Calculated properties

titanium tin antimonide TiSnSb in Fddd, #70 / r²SCAN / theoretical bandgap 0.00 eV
strontium erbium copper telluride SrErCuTe3 in Cmcm, #63 / HSE06 (remark: 4f levels left out) / theoretical bandgap 1.21 eV
CePPuS in R3m, #160 / HSE06 / theoretical bandgap 0.00 eV
HfNa2O8P2 in P-3, #147 / HSE06 / theoretical bandgap 6.92 eV